First-principles data

When ScGeTe4 in Cmc2_1 is calculated with HSE06+D3, the net magnetization is 0.00 μB per atom.